Simulation summary

| Crystal | Case | Method | Remark | Reverse barrier (from the adsorbed products) [eV] |
|---|---|---|---|---|
| dimerized Si(100)-(2×1) with one terminal Si-F bond per dimer atom | etch step (*Si)SiF3 + HCl(g) → *SiH + SiClF3(g) (HCl breaking the last Si-Si back bond; once the site has reacted with 2 F2), lateral cell size: 1.18 nm² | HSE06-D3(BJ)//r²SCAN+rVV10 | r2SCAN+rVV10 missed its lab check on barriers; may include the relief of strain in an etched pit | 3.02 |